Computed values

- a-In-Zn-O (cation ratio In:Zn = 1:5), Zn atom (neighbours O at 1.95, 2.00, 2.02 and 2.02 Å; nearest metal Zn at 2.74 Å; 2.42 Å from the defect) at interstitial H (charge 0; as H on metal; nearest metals Zn at 1.7 Å, Zn at 1.7 Å, Zn at 2.4 Å, Zn at 2.7 Å and Zn at 2.8 Å): r2SCAN (remark: a learned potential made the glass; the isotropic part lacks core polarization; this form is never the stable one in HSE06) zinc-67 isotropic hyperfine constant -8.1 MHz, smallest-magnitude principal value of the ⁶⁷Zn hyperfine tensor -7.6 MHz, ⁶⁷Zn hyperfine coupling Ayy (intermediate-magnitude principal value) -8.2 MHz, ⁶⁷Zn hyperfine coupling Azz (largest-magnitude principal value) -8.5 MHz
- hydroxylated α-Al2O3(1-102), with 4.1 terminal OH and 4.1 bridging OH per nm², reaction O-H* + SiMe3(NMe2) → O-SiMe3* + HNMe2 (first ligand exchange), 1.22 nm² cell: r²SCAN+rVV10 (remark: not checked against measurements) ΔE_rxn from the separated reactants to the separated products, at the most favourable site found -1.08 eV
- clean (001)-oriented slab of monoclinic HfO₂, etch step Br2(g) → Br (on 1 Hf and 1 O) + Br (on 2 Hf) (Br2 breaking its Br-Br bond), 1.06 nm² cell: HSE06-D3(BJ)//r²SCAN+rVV10 (remark: not checked against measurements; a higher saddle may lie on the way; the saddle covers only a later part of the step; the surface is metastable, as it has a lower form) activation energy from the adsorbed state 0.37 eV, ETS relative to the separated reactants -1.24 eV
- clean a-InGaZnO₄ slab, C atom (in CH3AlCl; bonded to 3 H and Al) of reacted AlMe2Cl (split into CH3AlCl (on O) and CH3 (on O)), coverage 0.86 per nm²: PBEsol ΔSCF on r²SCAN+rVV10 geometries (remark: its lab check passed, but had no case like this; one small patch, and a learned potential made the glass; other products may be lower) C 1s core-electron binding energy (CEBE) from the adsorbate-free substrate's vacuum level on a scale anchored to one measured line 289.40 eV
- InGaZnO4 (R3m) with W on 11.1% of the Zn sites (1.4×10²¹ cm⁻³), crystal with Ga and Zn in separate layers, periodic array of neutral dopants, at the undoped r2SCAN lattice, site symmetry m, no spin-orbit coupling: LAK on r²SCAN geometries (remark: not checked against measurements; one dopant per cell can't show mixed charge states) ratio of free-electron concentration to dopant concentration 2
- a single Ru adatom on Mo(110) with Co in a quarter of its top layer: r²SCAN+rVV10 (remark: not checked against measurements; the added element's arrangement is assumed) activation energy for adatom hopping along the easiest direction 0.686 eV, activation energy for adatom exchange with a surface atom 1.370 eV
- the gas-phase dissociation TaF5(NH3) → TaF4(NH3) + F: r²SCAN-D4//ωB97X-D3(BJ) (remark: not checked against measurements) BDE(0 K) 6.43 eV
- elementary step *SiH₂F → *SiH₂ + *F on the Si/Ti-terminated (131) facet of TiSi₂ (C54 structure, a < b < c): RPBE//rev-vdW-DF2 (remark: not checked against measurements) reaction energy at infinite separation of the adsorbed species -0.58 eV